First-principles data

formula & space group & case & theory & remark & result \\
\hline
monoclinic hafnium oxide & P2$_{1}$/c, No. 14 & gold dopant on a hafnium site, net magnetization 0 μB (q = +1), 1 μB (q = 0), metastable geometry for q = 0 & r2SCAN & one charge is never the lowest (negative U); such barriers missed their lab check, and real ones can be far lower & activation barrier for capture of an electron at charge +1, Marcus model 1.33 eV \\
silicon (Si) & - & substitutional manganese impurity, total spin moment of 3 μB in the 0 charge state and 4 μB in the -1 charge state & r2SCAN & may be a broken-symmetry spin state; the carrier changes its orbital on the way; other motions may carry the capture; such barriers missed their lab check, and real ones can be far lower & ΔE$_{b}$ for h⁺ capture (Marcus), initial charge state -1 0.67 eV \\